DFT results

The reaction OH* + MeSO3H → O3SMe* + H2O (MeSO3H = methanesulfonic acid) on amorphous Al₂O₃ with 7.2 OH per 100 Å² of surface (1.11 nm² surface unit cell, gas-phase pressure of 10 Pa) was studied in transition-state theory on r²SCAN+rVV10 (remark: this method missed its lab check on sticking probabilities; an upper limit; no saddle was found; one patch of a glass that a learned potential made; the slab has a lower form; with estimated vibrations), where its log10 of the net rate per site in s⁻¹, ignoring competing reactions (150 °C) equals 4.4, its log10 of the net rate per site in s⁻¹, ignoring competing reactions (250 °C) equals 4.4, its log10 of the net rate per site in s⁻¹, ignoring competing reactions (350 °C) equals 4.3 and its log10 of the net rate per site in s⁻¹, ignoring competing reactions (450 °C) equals 4.2.

An interstitial O atom in InP (electrically neutral) was studied in r²SCAN + T-matrix and Boltzmann transport (remark: this method missed its lab check; rough, as an atom is too loosely held to be harmonic), where its lattice thermal conductivity at 300 K (1e17 defects/cm³) equals 63.9 W/(m K), its lattice thermal conductivity at 300 K (1e18 defects/cm³) equals 61.7 W/(m K), its lattice thermal conductivity at 300 K (1e19 defects/cm³) equals 49.1 W/(m K), its lattice thermal conductivity at 300 K (1e20 defects/cm³) equals 25.0 W/(m K) and its lattice thermal conductivity at 300 K (1e21 defects/cm³) equals 10.3 W/(m K).

Within HSE06 ΔSCF on r²SCAN geometries, the metal atom (of those within 4 Å) whose 1s level changes most at interstitial H (charge +1) in amorphous InGaZnO4 of low density (5.24 g/cm³) (remark: not checked against measurements; a learned potential made the glass; without the cell's charged background, about 0.2 eV higher per unit of positive charge; some sites aren't minima in HSE06) is found to have a core-level Ga 2p binding-energy shift (relative to its element's mean in the defect-free film, mean over 11 sites where that is Ga) of 0.27 eV, a core-level Ga 2p binding-energy shift (relative to its element's mean in the defect-free film, lowest of 11 sites where that is Ga) of -0.03 eV and a core-level Ga 2p binding-energy shift (relative to its element's mean in the defect-free film, highest of 11 sites where that is Ga) of 0.69 eV.

Within r²SCAN+rVV10 on rev-vdW-DF2 geometries, an ordered monolayer of the phosphonic acid C12H11O3P (R-PO(OH)2 → RPO3H* + ½ H2, R = biphenyl-4-yl) on clean TiN(100) surface (Γ = 3.2 molecules nm⁻², 2/cell) (remark: not checked against measurements) is found to have a reaction energy per molecule (from the uncoated surface and the gas, negative if favourable) of -3.93 eV and a work function of the uncoated surface of 2.79 eV.